Simulation summary

## rhombohedral Al4C3, biaxially strained by +1.2% in the (11-20) plane
WC results
hole mass (harmonic mean over directions): 0.675 m_e